Within PBEsol ΔSCF on r2SCAN+rVV10 geometries, an S atom (in a molecule with no bond to the surface; bonded to 2 C; accepting an H bond from O) of intact adsorbed Et2S on hydroxylated α-cristobalite SiO₂(101) (single silanols, 4.9 OH/nm²) (adsorbed at an areal density of 0.61/nm²) (remark: not checked against measurements) is found to have a core-level S 2p3/2 binding-energy shift (relative to S bonded to 2 C in gaseous Et2S) of 0.04 eV.
Within HSE06 (relaxed in HSE06), an interstitial N2 molecule in amorphous InGaZnO4 (mean over sites beside voids) (remark: a learned potential made the glass; not checked against measurements; a lower hop is often missed; one hop doesn't show how mobile it is) is found to have a lowest barrier for an elementary N₂ migration step at charge 0 of 1.67 eV.